Computed values

## cyclo-C(CH3)CH2CH2CHCHCH adsorbed on Mo(110)
detailed balance with unit sticking on RPBE//rev-vdW-DF2 results
remark: the same calculation in rev-vdW-DF2 missed its lab check on binding energies
log₁₀ of the desorption rate coefficient in s⁻¹ at 200 °C: 10.4
log₁₀ of the desorption rate coefficient in s⁻¹ at 300 °C: 11.9
log₁₀ of the desorption rate coefficient in s⁻¹ at 400 °C: 12.9